Computed values

DD-RSH-CAM predicts that a chlorine interstitial in rock-salt PbSe (No. 225) (remark: the guest may have taken a host atom's site) has a distance from the Cl atom to its nearest neighbour, Se (charge +1) of 2.81 Å.